Computed values

We ran Boltzmann equation in the hybrid HSE06 on In6WO12 [R-3] (temperature: 300) and found that its direction-averaged lattice thermal conductivity κ_lat at 300 K from the HSE06 phonon BTE is 3.07 W/m-K, its κL along the lowest-κ direction at 300 K (HSE06, BTE) is 2.88 W/m-K, its lattice thermal conductivity anisotropy ratio κ_max/κ_min at 300 K (BTE, HSE06) is 1.20, its average phonon linewidth as a percentage of frequency at 300 K from a BTE calculation at the HSE06 level is 4.66 % and its coherence (tunnelling) conductivity normalised to total κL at 300 K (HSE06 + BTE) is 23.53 %.
When BaSrCoN2 [C2/m] (temperature: 300) is calculated with Boltzmann equation in the hybrid HSE06 (remark: without scattering by spins, k-mesh untested), the direction-averaged lattice thermal conductivity κ_lat at 300 K from the HSE06 phonon BTE is 3.38 W/m-K, the κL along the lowest-κ direction at 300 K (HSE06, BTE) is 2.56 W/m-K and the lattice thermal conductivity anisotropy ratio κ_max/κ_min at 300 K (BTE, HSE06) is 1.60.